Simulation summary

- bismuth selenobromide [P6<sub>3</sub>mc], isolated sheet, 1-layer slab: HSE06+BSE binding energy of the lowest Q = 0 exciton 0.681 eV, energy of the lowest optically active exciton 2.071 eV
- (010)-oriented MoNiP surface [Pnma], t<sub>film</sub> = 10.9 Å: PBEsol N(E) within ~0.2 eV of E<sub>F</sub> 0.626 states/eV per atom
- Hf<sub>2</sub>NbCr<sub>2</sub>C<sub>5</sub> [R3m], neutral antisite Hf on the Nb sublattice, 40-atom simulation cell: r2SCAN mean radial shift ⟨Δr⟩ of the defect's first neighbours (negative if inward) 0.030 Å, greatest distance moved by any host atom 0.034 Å
- RuNiSi, (001) film, about 10 Å thick (on the ordered crystal's own axes): r2SCAN N(E) within ~0.2 eV of E<sub>F</sub> 0.888 states/eV per atom
- LiCa<sub>2</sub>Y<sub>3</sub>S<sub>6</sub> [C2/m]: PBEsol bulk elastic modulus 72 GPa
- (100)-oriented BaPd<sub>2</sub>Al<sub>5</sub> surface [Immm], t<sub>film</sub> = 10.4 Å: BEEF-vdW vacuum work function 4.02 eV
- CaMg6Pr [P-6m2]: PBEsol total magnetic moment per atom 0.35 μB/atom
- Cu2Al3 [P-3m1], Rh substituting for Cu, 1 in 18: vdW-DF2 (remark: doubtful: it includes the strain energy of another functional's geometry) substitution energy -2.49 eV
- MoIrAl, (001) film, about 11 Å thick ({10-10} on the underlying hexagonal axes), with Cu for the outermost Al: HISS vacuum work function 5.44 eV
- InFe<sub>2</sub>Co<sub>9</sub>N<sub>3</sub> [P-3m1]: MACE-MPA-0 (machine-learned potential) V/N 10.6 A^3/atom
- Au<sub>4</sub>In<sub>5</sub>Sn<sub>3</sub> [Cm], Al dopant on an In site (site 3 of 5), 1 out of 15: PBEsol N(E) within ~0.4 eV of E<sub>F</sub> 0.344 states/eV per atom
- SrAu<sub>4</sub>Sb [F-43m], neutral interstitial O atom, 24-atom simulation cell: r2SCAN greatest distance moved by any host atom 0.494 Å